Calculated properties

ErAsTe [Pnma]; DFT-r2SCAN (remark: 4f moments left out); total magnetic moment per atom: 0.0 μ_B/atom
InKGeTe₄ [I4̄]; DFT-r2SCAN; total magnetic moment per atom: 0.0 μ_B/atom
BeLi₂O₂ [Iba2]; DFT-r2SCAN; total magnetic moment per atom: 0.0 μ_B/atom
ScCa₃Sb₃ [R3c]; r²SCAN+rVV10; total magnetic moment per atom: 0.0 μ_B/atom
GeP [R3m]; r²SCAN+D4; total magnetic moment per atom: 0.0 μ_B/atom
Fe₂NaKO₄ [P2₁]; DFT-PBE; total magnetic moment per atom: 0.0 μ_B/atom
SnAc₃S₃ [R32]; r²SCAN+rVV10; total magnetic moment per atom: 0.0 μ_B/atom
ReCrLaO₆ [F4̄3m]; DFT-r2SCAN; total magnetic moment per atom: 0.2 μ_B/atom
Sn₂ZnMgK₄ [C2/m]; DFT-r2SCAN; total magnetic moment per atom: 0.0 μ_B/atom
Mo₃VSi₈ [P4/mmm]; DFT-r2SCAN; total magnetic moment per atom: 0.0 μ_B/atom
TcZr₄B₂As [P4/mbm]; DFT-r2SCAN; total magnetic moment per atom: 0.0 μ_B/atom
Fe₄Sr₂Ba₂O₁₁ [Cmmm]; r²SCAN+U; total magnetic moment per atom: 0.0 μ_B/atom
β-PbO; r²SCAN+rVV10; total magnetic moment per atom: 0.0 μ_B/atom
BiSeI [Pnma]; HSE06+D3; total magnetic moment per atom: 0.0 μ_B/atom
MgCu₂Te₂ [R3̄m]; r²SCAN+rVV10; total magnetic moment per atom: 0.0 μ_B/atom
MoV₃O₆ [R3]; r²SCAN+U; total magnetic moment per atom: 0.0 μ_B/atom
TaNaSb₂O₆ [P3̄1c]; DFT-r2SCAN; total magnetic moment per atom: 0.0 μ_B/atom
Fe₈Si₃O₁₆ [Pm]; DFT-HSE06; total magnetic moment per atom: 1.0 μ_B/atom
Be₂Mn₂Th [I4/mmm]; DFT-r2SCAN; total magnetic moment per atom: 0.0 μ_B/atom
CoTa₃Te [Pmmn]; r²SCAN+rVV10; total magnetic moment per atom: 0.0 μ_B/atom
Fe₂Si [Cmcm]; DFT-r2SCAN; total magnetic moment per atom: 1.5 μ_B/atom
TaNa₃S₄ [Cmc2₁]; DFT-PBE; total magnetic moment per atom: 0.0 μ_B/atom
Cs2CuTaSe4 [C2]; DFT-HSE06; total magnetic moment per atom: 0.0 μ_B/atom
Ni₃LuSi₂ [P6/mmm]; DFT-r2SCAN; total magnetic moment per atom: 0.0 μ_B/atom